Calculated properties

crystal & system & functional & remark & reaction barrier from the adsorbed state [eV] & saddle-point energy relative to the isolated reactants [eV] \\
\hline
dried amorphous SiO2, with strained, exposed Si and 1.4 free OH per nm² & reaction SiCl4 → SiCl3* + Cl*, 1.45 nm² cell & ωB97M-V//r2SCAN+rVV10 & r2SCAN+rVV10 missed its lab check on barriers; one patch of a glass that a learned potential made; the slab has a lower form & 1.00 & 0.38 \\